tungsten was studied in PBE, where its volumetric mass density equals 18.86 g/cm³, its average nearest-neighbour interatomic distance equals 2.760 angstrom, its unit-cell parameter a equals 3.187 angstrom and its average nearest-neighbor distance at the 8-coordinate W site equals 2.760 angstrom. In experiments on it, the density is 19.3 g/cm³ (cubic) and a = 3.16 Å (bcc, pyrolytic deposit).